{"formula": "Si(100)-(2×1), with one Br on each dimer atom", "case": "C atom (in CH3; bonded to 3 H, and to Si of the surface) of reacted AlMe3 (split into C2H6AlBr (with Br from the slab, with no bond to the surface) and CH3 (on Si)), coverage 0.85 per nm²", "xc": "r2SCAN ΔSCF on r2SCAN+rVV10 geometries", "remark": "not checked against measurements; other products may be lower", "shift in C 1s binding energy from that of C bonded to 3 H and Al in gaseous trimethylaluminum (TMA) [eV]": -0.42, "C 1s core-electron binding-energy shift excluding final-state relaxation, relative to C coordinated by 3 H and Al in gas-phase AlMe₃ [eV]": 1.76, "ΔEFS for C 1s relative to C bonded to 3 H and Al in gaseous AlMe3 [eV]": -2.18}
{"formula": "β-Si3N4(0001) surface terminated with 6.0 NH2 and 6.0 NH per nm²", "case": "band of the scissor of NH2 bonded to Hf and Si (mixed with the scissor of NH2 bonded to Hf; 3 modes per cell) at the reacting site before the step N-HfCl(NH2)2* + NH3 → N-Hf(NH2)3* + HCl (earlier: HfCl4 binds at N-H and loses Cl as HCl, then NH3 replaces the grafted group's Cl with NH2, releasing HCl (twice)), slab model with a cell area of 1.5 nm²", "xc": "PBEsol", "remark": "not checked against measurements; rough, from few k-points", "sum of the two in-plane components of the infrared intensity per cell [km/mol]": 20}
{"formula": "4H-SiC", "case": "nitrogen–scandium complex (N_C–Sc_Si), 4H host, complex of charge 0 spanning the C site (4 Si atoms 1.88–1.90 Å away) and the Si site (4 C atoms 1.88–1.89 Å away)", "xc": "r²SCAN", "mean Bader charge per atom for 2 C atoms lying 3.8 Å from the defect center [e]": -2.74, "q_Bader(Si) for one atom 4.7 Å from the defect center [e]": 2.71}
{"formula": "alpha-quartz GeO2", "case": "germanium-site vacancy (V_Ge), total magnetization (μB): 0 for q = 0, 1 for q = -1, metastable minimum for q = 0", "xc": "r²SCAN", "remark": "it has rearranged away from the named sites; one charge is never the lowest (negative U)", "ΔQ (0/-1) [amu^½ Å]": 18.15, "maximum ionic displacement between the 0 and -1 charge states [Å]": 1.70}
{"formula": "an intermediate of the gas-phase ligand exchange Ru(CH3)Cp(CO)2 + Al(CH3)3 → Ru(CH3)2(CO)2 + Al(CH3)2Cp", "case": "singlet, with both the old and the new bonds", "xc": "ωB97X-D3(BJ)", "Al–C distance (bond formed in the reaction) [Å]": 2.05, "bond order (Mayer) of the Al–C bond formed on going from reactants to products": 0.98}
{"formula": "tetragonal ordered Mg0.5Zn0.5Se", "sg": "#115", "case": "iron at the magnesium position (Fe_Mg), alloy with an ordered atomic arrangement", "xc": "HSE06", "remark": "less sure for a partly filled d or f shell; the host's gap may be too narrow; this method missed its lab check", "transition level ε(1+/0) measured from the VBM [eV]": 0.62, "donor ionization energy (1+/0) [eV]": 2.32}
{"formula": "gas-phase reaction InMe2(NiPr2) → InHMe2 + iPrN=CMe2", "xc": "ωB97M-V//PBE0-D3(BJ)", "remark": "not checked against measurements", "G(products) − G(reactants) at 500 K and 1 bar [kJ/mol]": -16}
{"formula": "gaseous Mn(hfac)2(H2O)2", "case": "from the crystal with space group C2/c, Z = 2 per primitive cell, ordered model of the disordered structure", "xc": "rev-vdW-DF2", "electric dipole moment [D]": 4.34, "⟨Mn–O⟩ [Å]": 2.140}